{"formula": "Ti2Mo3Co3", "sg": "Amm2, orthorhombic", "xc": "r2SCAN", "density of states within about 0.2 eV of the Fermi level [states/eV per atom]": 1.258}
{"formula": "Ni4SiGe3", "sg": "Pm, monoclinic", "case": "(100) plane strained biaxially by -1.6%", "xc": "LDA", "density of states within about 0.2 eV of the Fermi level [states/eV per atom]": 0.280, "energy relative to the unstrained cell [meV/atom]": 3.470, "mean in-plane stress, positive in tension [GPa]": -3.049}
{"formula": "TaSiC2", "sg": "R3m, rhombohedral", "xc": "PBEsol", "density of states within about 0.2 eV of the Fermi level [states/eV per atom]": 0.365, "mean Fermi velocity [10⁵ m/s]": 3.918}
{"formula": "CdSnS2", "sg": "P4mm", "xc": "rev-vdW-DF2", "remark": "doubtful", "density of states within about 0.2 eV of the Fermi level [states/eV per atom]": 0.139}
{"formula": "VWC", "sg": "Pmn2_1, orthorhombic", "case": "uniaxially strained by -1.6% along [100]", "xc": "revPBE", "density of states within about 0.2 eV of the Fermi level [states/eV per atom]": 0.537}
{"formula": "LiNbBr3", "sg": "P6_3/mmc, hexagonal", "xc": "PBE", "remark": "doubtful", "density of states within about 0.2 eV of the Fermi level [states/eV per atom]": 0.485}
{"formula": "diamond cubic elemental tin", "xc": "WC", "remark": "doubtful", "density of states within about 0.2 eV of the Fermi level [states/eV per atom]": 0.067}
{"formula": "Re3B", "sg": "Cmcm, orthorhombic", "case": "P = 12 GPa", "xc": "PBE", "density of states within about 0.2 eV of the Fermi level [states/eV per atom]": 0.554}
{"formula": "Ti3Al5", "sg": "Pmmm, orthorhombic", "case": "uniaxially strained by +2% along [100]", "xc": "PBEsol", "density of states within about 0.2 eV of the Fermi level [states/eV per atom]": 0.605, "energy relative to the unstrained cell [meV/atom]": 3.003, "uniaxial stress, positive in tension [GPa]": 3.154}
{"formula": "ZnTe", "sg": "P63/mmc", "case": "on the lattice of MnTe", "xc": "PBE", "density of states within about 0.2 eV of the Fermi level [states/eV per atom]": 0.277, "mean Fermi velocity [10⁵ m/s]": 4.996}
{"formula": "Ba2InVO6", "sg": "P4/mmm", "case": "on the lattice of Ba2InNbO6", "xc": "r2SCAN+rVV10", "density of states within about 0.2 eV of the Fermi level [states/eV per atom]": 0.090}
{"formula": "PtSn4", "sg": "Ccce", "case": "-1.2% biaxial strain in the (001) plane", "xc": "PBE", "density of states within about 0.2 eV of the Fermi level [states/eV per atom]": 0.330}
{"formula": "Cu2AuSn", "sg": "F-43m, cubic", "xc": "PBEsol", "density of states within about 0.2 eV of the Fermi level [states/eV per atom]": 0.236, "mean Fermi velocity [10⁵ m/s]": 11.05}
{"formula": "HfTiMoN3", "sg": "P3m1, trigonal", "xc": "r2SCAN", "density of states within about 0.2 eV of the Fermi level [states/eV per atom]": 0.508}
{"formula": "α-zirconium monosilicide", "case": "using the ZrGe cell parameters", "xc": "revTPSS", "density of states within about 0.2 eV of the Fermi level [states/eV per atom]": 0.254}
{"formula": "TiPtTe4", "sg": "P2/m, monoclinic", "case": "P = 2 GPa", "xc": "PBE+D3(BJ)", "density of states within about 0.2 eV of the Fermi level [states/eV per atom]": 0.595, "spin polarisation near the Fermi level [%]": 15.22, "largest spin moment on one atom [μB]": 0.151}
{"formula": "CuSnO2", "sg": "P4mm, tetragonal", "case": "(001) plane strained biaxially by +1.5%", "xc": "rev-vdW-DF2", "remark": "doubtful", "density of states within about 0.2 eV of the Fermi level [states/eV per atom]": 0.478, "mean Fermi velocity [10⁵ m/s]": 3.075}
{"formula": "rock-salt scandium(III) nitride", "case": "(001) plane strained biaxially by +4.5%", "xc": "PW91", "density of states within about 0.2 eV of the Fermi level [states/eV per atom]": 0.019}
{"formula": "FeSi", "sg": "P63/mmc", "case": "started as NiAs type", "xc": "PBE", "density of states within about 0.2 eV of the Fermi level [states/eV per atom]": 0.734, "mean Fermi velocity [10⁵ m/s]": 3.739, "spin polarisation near the Fermi level [%]": -15.46, "largest spin moment on one atom [μB]": 0.914, "energy relative to the P213 structure [meV/atom]": 165.6}
{"formula": "Th2SbPTe2", "sg": "P-4m2, tetragonal", "xc": "LAK", "density of states within about 0.2 eV of the Fermi level [states/eV per atom]": 0.283}
{"formula": "GeSe", "sg": "P63/mmc", "xc": "LDA", "density of states within about 0.2 eV of the Fermi level [states/eV per atom]": 0.149}
{"formula": "CoBiTe", "sg": "P2/m, monoclinic", "case": "uniaxially strained by +2.4% along [100]", "xc": "LDA", "density of states within about 0.2 eV of the Fermi level [states/eV per atom]": 0.582}
{"formula": "TiPS3", "sg": "R-3, rhombohedral", "case": "(0001) plane strained biaxially by +2%", "xc": "r2SCAN+rVV10", "density of states within about 0.2 eV of the Fermi level [states/eV per atom]": 0.266, "spin polarisation near the Fermi level [%]": -17.72, "largest spin moment on one atom [μB]": 0.887}
{"formula": "PdPtGeSi", "sg": "Pm, monoclinic", "xc": "PBE", "density of states within about 0.2 eV of the Fermi level [states/eV per atom]": 0.276}